Simulation summary

compound & case & method & remark & ⁷¹Ga QCC (C_Q) [MHz] \\
\hline
amorphous InGaZnO$_4$ generated with a cooling rate of 270 K/ps & Ga atom (bonded to 4 O at 1.83 to 1.91 Å) (the lower in coupling of 2 such), sample 7, generated by quenching, no defect introduced & r²SCAN with semicore states & such values missed their lab check; a learned potential made the glass & 19.8 \\